Calculated properties

formula & space group & functional & result \\
\hline
RbK2AgF6 & P21/c & r2SCAN & b-axis hole mass m$_h$,b 6.1 m0; hole effective mass at 2° from the a axis 7.3 m0; hole effective mass at 2° from the c* axis 18 m0 \\
CaMn$_2$NP & Cmcm & r2SCAN & hole mass parallel to the c-axis 0.31 m0; m*$_h$,a 1.3 m0; b-axis hole mass m$_h$,b 16 m0 \\